compound & symmetry & system & theory & remark & substitutional energy [eV] \\
\hline
trigonal Cd2Zn2S3Te & P3m1, no. 156 & Bi replacing Te (next to 1 Cd and 3 Zn), 1 in 6 & SCAN+rVV10 & doubtful: it includes the strain energy of another functional's geometry & 1.68 \\
ScTi3 & P63/mmc & Lu substituting for Sc, 1 in 6 & WC & doubtful: it includes the strain energy of another functional's geometry & 0.24 \\
4Hb-tantalum diselenide & P6_3/mmc, no. 194 & C replacing Se (site 2 of 2), 1 in 24 & MS-PBEl & doubtful: it includes the strain energy of another functional's geometry & 2.53 \\
hexagonal calcium iridate (CaIrO3) & P6_322, no. 182 & Cr replacing Ir, 1 in 6 & AM05 & doubtful: it includes the strain energy of another functional's geometry & -3.81 \\
monoclinic V2IrCoGe2 & Pm, no. 6 & W replacing vanadium (site 2 of 8), 1 in 16 & r²SCAN+SOC & doubtful: it includes the strain energy of another functional's geometry & 1.40 \\
monoclinic Sc3In2GaN6 & Pm, no. 6 & Zr replacing Sc (site 3 of 3), 1 in 12 & DFT-r2SCAN & doubtful & 0.79 \\
cubic IrRh3 & Pm-3m, no. 221 & Co replacing Rh, 1 in 24 & DFT-HSE06 & doubtful & -0.45 \\
hexagonal titanium aluminum carbide 312 (Ti3AlC2) & P6_3/mmc, no. 194 & Fe replacing Al, 1 in 8 & PET-OMat-S (machine-learned potential) & - & 1.75 \\
Chevrel-phase Mo3S4 & - & vanadium replacing Mo, 1 in 12 & DFT-r2SCAN & - & -0.71 \\
hexagonal La2RuCo3 & P6_3/mmc, no. 194 & Ir replacing Ru, 1 in 6 & r²SCAN+SOC & - & -0.99 \\
epsilon-Fe5Al8 & - & Bi replacing Fe (13-fold site), 1 in 10 & PET-OMat-S (machine-learned potential) & - & 2.94 \\
monoclinic Y2Sc3InN6 & P2/m, no. 10 & As replacing N (next to 4 Sc and 2 Y), 1 in 12 & DFT-PBEsol & - & 3.47 \\